Simulation summary

Within DFT (r2SCAN), a neutral Ti-on-Ir antisite (TiIr) in Ir1 Si1 Ti1 (space group P31m) (periodic cell with 27 atoms) is found to have an average outward displacement of the defect's nearest neighbors of 0.008 angstrom and a largest displacement magnitude among host-lattice atoms of 0.315 angstrom.
Within DFT (r2SCAN), a neutral vacancy on the Nb sublattice (VNb) (site 2 of 2) in Co12 Mo1 Nb2 Ta1 (space group I4mm) (periodic cell with 32 atoms) is found to have an average outward displacement of the defect's nearest neighbors of -0.118 angstrom and a largest displacement magnitude among host-lattice atoms of 0.133 angstrom.
Within DFT (PBEsol), a neutral Te-on-Bi antisite (TeBi) (6-fold site) in Bi2 S1 Te2 (space group P-1) (periodic cell with 30 atoms) is found to have an average outward displacement of the defect's nearest neighbors of -0.067 angstrom and a largest displacement magnitude among host-lattice atoms of 0.152 angstrom.
Within DFT (PBEsol), a neutral vacancy on the Co sublattice (VCo) (next to 1 Al, 4 Co and 7 Cu) in Al1 Co4 Cu7 (space group Cm) (periodic cell with 36 atoms) is found to have an average outward displacement of the defect's nearest neighbors of -0.015 angstrom and a largest displacement magnitude among host-lattice atoms of 0.142 angstrom.
Within DFT (r2SCAN), a neutral Ga vacancy in Ta2IrGa3 (space group P63/mmc) (36-atom cell) (remark: doubtful: the result may have an error that comes from the set-up or the analysis) is found to have an average outward displacement of the defect's nearest neighbors of -0.080 angstrom.
Within DFT (r2SCAN), a neutral Sr vacancy in SrNbO3 (space group I4/mcm) (40-atom cell) is found to have an average outward displacement of the defect's nearest neighbors of 0.075 angstrom and a largest displacement magnitude among host-lattice atoms of 0.154 angstrom.
Within DFT (r2SCAN), a neutral Cu-on-In antisite (CuIn) in Al1 Cu1 In4 O8 (space group F-43m) (periodic cell with 28 atoms) is found to have an average outward displacement of the defect's nearest neighbors of 0.010 angstrom and a largest displacement magnitude among host-lattice atoms of 0.121 angstrom.
Within DFT (PBEsol), a neutral Pd-on-Co antisite (PdCo) in Co2 Ni5 Pd1 (space group Pbam) (periodic cell with 32 atoms) is found to have an average outward displacement of the defect's nearest neighbors of 0.053 angstrom and a largest displacement magnitude among host-lattice atoms of 0.083 angstrom.
A neutral vacancy on the As sublattice (VAs) (site 2 of 2) in As1 Nb2 P1 (space group C2) (periodic cell with 36 atoms) was studied in DFT (r2SCAN), where its average outward displacement of the defect's nearest neighbors equals -0.010 angstrom and its largest displacement magnitude among host-lattice atoms equals 0.062 angstrom.
A neutral Ta-on-As antisite (TaAs) (5-fold site) in tantalum diarsenide (space group C2/m) (periodic cell with 36 atoms) was studied in DFT (r2SCAN), where its average outward displacement of the defect's nearest neighbors equals 0.072 angstrom and its largest displacement magnitude among host-lattice atoms equals 0.195 angstrom.
A neutral vacancy on the Pt sublattice (VPt) in Nb1 Pt1 Ru2 (space group P4/mmm) (periodic cell with 32 atoms) was studied in DFT (r2SCAN), where its average outward displacement of the defect's nearest neighbors equals -0.039 angstrom and its largest displacement magnitude among host-lattice atoms equals 0.063 angstrom.
Within DFT (r2SCAN), a neutral vacancy on the Sr sublattice (VSr) in Pb6 Sr1 Y1 (space group Fm-3m) (periodic cell with 32 atoms) is found to have an average outward displacement of the defect's nearest neighbors of -0.148 angstrom and a largest displacement magnitude among host-lattice atoms of 0.148 angstrom.